{"formula": "Au2PTe3I2", "sg": "Pm, #6", "xc": "DFT (PBEsol)", "DOS within ~0.4 eV of EF [states/eV per atom]": 0.320}
{"formula": "titanium tantalum aluminum carbide (TiTa2AlC2)", "sg": "P3m1, #156", "case": "Nb incorporated on the Ta sublattice (site 2 of 4), Nb doping level: 25%", "xc": "DFT (r2SCAN)", "DOS within ~0.4 eV of EF [states/eV per atom]": 0.326}
{"formula": "Fe2Mn2NaKAs4", "sg": "Cmm2, #35", "xc": "DFT (r2SCAN)", "DOS within ~0.4 eV of EF [states/eV per atom]": 0.530, "electron spin polarization in an energy window around EF [%]": 1.64, "maximum spin magnetic moment on a single atom [Bohr magnetons]": 2.648}
{"formula": "Si3C2Ge", "sg": "Imm2, #44", "case": "N incorporated on the C sublattice, N doping level: 25%", "xc": "DFT (PBEsol)", "DOS within ~0.4 eV of EF [states/eV per atom]": 0.159}
{"formula": "omega-tungsten diboride", "xc": "rSCAN", "DOS within ~0.4 eV of EF [states/eV per atom]": 0.260}
{"formula": "tin monoxide", "sg": "Pmmn, #59", "case": "Ga incorporated on the Sn sublattice, -1.6% equibiaxial strain parallel to (100), Ga doping level 25%", "xc": "PBE+D2", "DOS within ~0.4 eV of EF [states/eV per atom]": 0.190}
{"formula": "ruthenium nickel silicide (RuNiSi4)", "sg": "P4/mmm, #123", "case": "Mn incorporated on the Ru sublattice, on 1 of 4 sublattice sites", "xc": "DFT (LDA)", "DOS within ~0.4 eV of EF [states/eV per atom]": 0.436, "electron spin polarization in an energy window around EF [%]": -6.93, "total spin moment per cell [Bohr magnetons]": 0.759, "maximum spin magnetic moment on a single atom [Bohr magnetons]": 0.655}
{"formula": "TaSnS2", "sg": "P63/mmc", "xc": "DFT (PBE)", "DOS within ~0.4 eV of EF [states/eV per atom]": 0.307}
{"formula": "tantalum tungsten molybdenum sulfide (TaWMo2S8)", "sg": "Pmm2, #25", "case": "neutral antisite Ta on the Mo sublattice (site 1 of 2), 24 atoms per supercell", "xc": "DFT (LDA)", "DOS within ~0.4 eV of EF [states/eV per atom]": 0.311}
{"formula": "hafnium titanium nitride (HfTi4N5)", "sg": "C2/m, #12", "case": "P incorporated on the N sublattice (next to 2 Hf and 4 Ti), on 1 of 15 sublattice sites", "xc": "DFT (r2SCAN)", "DOS within ~0.4 eV of EF [states/eV per atom]": 0.393}
{"formula": "manganese aluminum boride MAB phase", "sg": "Cmmm, #65", "case": "Fe incorporated on the Mn sublattice, on 1 of 10 sublattice sites", "xc": "DFT (PBEsol)", "DOS within ~0.4 eV of EF [states/eV per atom]": 0.565, "electron spin polarization in an energy window around EF [%]": 18.72, "total spin moment per cell [Bohr magnetons]": 4.765, "maximum spin magnetic moment on a single atom [Bohr magnetons]": 1.179}
{"formula": "ruthenium iridium oxide (RuIr3O8)", "sg": "Cmmm, #65", "case": "neutral O vacancy defect (site 2 of 3), 24 atoms per supercell", "xc": "DFT (PBE)", "DOS within ~0.4 eV of EF [states/eV per atom]": 0.495}
{"formula": "fcc titanium", "case": "substitutional Hf, on 1 of 27 sublattice sites", "xc": "DFT (PBEsol)", "DOS within ~0.4 eV of EF [states/eV per atom]": 1.702}
{"formula": "tantalum tungsten sulfide (TaWS4)", "sg": "P-3m1, #164", "case": "N incorporated on the S sublattice (site 4 of 4), on 1 of 24 sublattice sites", "xc": "rev-vdW-DF2", "DOS within ~0.4 eV of EF [states/eV per atom]": 0.332}
{"formula": "AlB2-type manganese diboride", "sg": "P6/mmm, #191", "xc": "AM05", "DOS within ~0.4 eV of EF [states/eV per atom]": 0.273, "maximum spin magnetic moment on a single atom [Bohr magnetons]": 2.186, "experimental value": "ordered moment 2.6 μB (for Mn, 77 K)"}
{"formula": "niobium monoxide", "sg": "Pm-3m, #221", "case": "neutral H in an interstitial position, 24 atoms per supercell", "xc": "DFT (r2SCAN)", "DOS within ~0.4 eV of EF [states/eV per atom]": 0.338}
{"formula": "C15 Fe2Hf", "sg": "Fd-3m, #227", "xc": "DFT (r2SCAN)", "DOS within ~0.4 eV of EF [states/eV per atom]": 0.466, "electron spin polarization in an energy window around EF [%]": -0.98, "maximum spin magnetic moment on a single atom [Bohr magnetons]": 2.425}
{"formula": "titanium ruthenium oxide (TiRuO4)", "sg": "P-421m, #113", "case": "neutral Ru vacancy defect, 24 atoms per supercell", "xc": "AM05", "remark": "doubtful: the average over energy may be far from the value at the Fermi level itself, and can even change the other way", "DOS within ~0.4 eV of EF [states/eV per atom]": 0.503}
{"formula": "hafnium niobium titanium oxide (HfNbTi2O8)", "sg": "Cmm2, #35", "case": "neutral O vacancy defect (site 1 of 4), 24 atoms per supercell", "xc": "vdW-DF-C09", "remark": "doubtful", "DOS within ~0.4 eV of EF [states/eV per atom]": 0.371, "electron spin polarization in an energy window around EF [%]": 34.10}
{"formula": "L12 Ir3Ta", "case": "neutral Ir vacancy defect, 32 atoms per supercell", "xc": "DFT (PBEsol)", "DOS within ~0.4 eV of EF [states/eV per atom]": 0.483}
{"formula": "niobium tungsten tin sulfide (NbW2SnS8)", "sg": "P-6m2, #187", "case": "neutral S vacancy defect (site 1 of 4), 36 atoms per supercell", "xc": "rev-vdW-DF2", "DOS within ~0.4 eV of EF [states/eV per atom]": 0.309}
{"formula": "intermetallic Ni3AgAl6", "sg": "P-3m1, #164", "xc": "DFT (PBE)", "DOS within ~0.4 eV of EF [states/eV per atom]": 0.240, "energy of mixing ΔE_mix (reference states: Ag2Al3 and Ni2Al3, both in space group P-3m1) [meV atom⁻¹]": 17.71}
{"formula": "PtZrS2Se2", "sg": "P3m1, #156", "case": "neutral Se vacancy defect (next to 3 Pt), 24 atoms per supercell", "xc": "r2SCAN+D3(BJ)", "DOS within ~0.4 eV of EF [states/eV per atom]": 0.235}
{"formula": "nickel copper oxide (NiCuO4)", "sg": "Imma, #74", "case": "Sn incorporated on the Ni sublattice, on 1 of 4 sublattice sites", "xc": "DFT (PBEsol)", "remark": "doubtful", "DOS within ~0.4 eV of EF [states/eV per atom]": 0.549}
{"formula": "L12 InAg3", "case": "neutral In vacancy defect, 32 atoms per supercell", "xc": "DFT (PBE)", "remark": "doubtful", "DOS within ~0.4 eV of EF [states/eV per atom]": 0.300}
{"formula": "hafnium zirconium titanium nitride (HfZrTi2N4)", "sg": "Pmmm, #47", "case": "neutral Zr vacancy defect, 32 atoms per supercell", "xc": "DFT (PBEsol)", "DOS within ~0.4 eV of EF [states/eV per atom]": 0.366}
{"formula": "rutile rhodium dioxide", "case": "F incorporated on the O sublattice, on 1 of 16 sublattice sites", "xc": "DFT (PBEsol)", "DOS within ~0.4 eV of EF [states/eV per atom]": 0.601}
{"formula": "Pd4Pt4Te15S", "sg": "P3m1, #156", "xc": "DFT (PBEsol)", "DOS within ~0.4 eV of EF [states/eV per atom]": 0.443}
{"formula": "B1 niobium carbide", "case": "Sn incorporated on the Nb sublattice, Sn doping level: 6.25%", "xc": "DFT (PBE)", "DOS within ~0.4 eV of EF [states/eV per atom]": 0.378}
{"formula": "C15 V2Zr", "case": "Ru incorporated on the vanadium sublattice, on 1 of 16 sublattice sites", "xc": "DFT (LDA)", "remark": "doubtful", "DOS within ~0.4 eV of EF [states/eV per atom]": 1.495}
{"formula": "SnGe", "sg": "P-3m1", "case": "neutral Ge interstitial, 36-atom cell", "xc": "DFT (LDA)", "DOS within ~0.4 eV of EF [states/eV per atom]": 0.461}
{"formula": "intermetallic Sc4Al3Cu", "sg": "Im-3m, #229", "xc": "DFT (r2SCAN)", "DOS within ~0.4 eV of EF [states/eV per atom]": 0.602, "G_Hill [GPa]": 46.77, "VRH Young's modulus [GPa]": 118.3, "maximum phonon frequency at Γ (simulation cell) [cm^-1]": 359.1, "isotropic Poisson ratio (VRH)": 0.265}